DFT-r2SCAN predicts that ordered ScIn₀.₂₅Ga₀.₇₅ in Pmm2, orthorhombic has a theoretical Eg of 0.00 eV. DFT-r2SCAN predicts that AgCu₃Ta₄O₁₂ in Im-3, cubic has an Ag 4d electron count per atom (filled states) of 9.9, an occupied Ag 4d band centre relative to the VBM of -3.71 eV, a Cu 3d electron count per atom (filled states) of 9.7, an occupied Cu 3d band centre relative to the VBM of -1.30 eV, a Ta 5d electron count per atom (filled states) of 2.4 and an occupied Ta 5d band centre relative to the VBM of -6.76 eV. r²SCAN + SOC gives MnCr₂Te₄ in Fd-3m, cubic a local orbital moment on Mn for spin quantisation along the a axis of 0.027 μB, a local orbital moment on Cr for spin quantisation along the a axis of 0.015 μB and a local orbital moment on Te for spin quantisation along the a axis of 0.012 μB. DFT-r2SCAN predicts that SrPt2Al2 in I4/mmm has a reflectivity (450 nm) of 57 %, a reflectivity (550 nm) of 72 %, a reflectivity (633 nm) of 74 % and a reflectivity (650 nm) of 73 %. DFT-HSE06 gives PuHCl4 in P-1 a theoretical Eg of 3.40 eV. r²SCAN shifted to the HSE06 gap gives K6NpO6 in R-3 a direct-transition absorption onset at α = 1 × 10⁴ cm⁻¹ of 5.26 eV, a theoretical optical absorption onset relative to Eg of 1.10 eV, a direct-transition absorption onset at α = 10 × 10⁴ cm⁻¹ of 5.32 eV, an optical absorption coefficient for vertical transitions at a wavelength of 589 nm of 0.00 per μm and an ideal solar cell efficiency for a 0.5 μm thick absorber with direct absorption only of 0.0 %. DFT-r2SCAN gives La₃Ru₂ in R-3c, rhombohedral a reflectance dip wavelength of 610 nm and a reflectivity at the bottom of the spectral dip of 53 %. DFT-r2SCAN predicts that Y₂ZrP₃ in I4/mmm, tetragonal has an Y 4d electron count per atom (filled states) of 2.1, a Zr 4d electron count per atom (filled states) of 2.8, a P 3p electron count per atom (filled states) of 3.9 and a phosphorus 3p band centre (filled states only, Fermi level at zero) of -3.22 eV.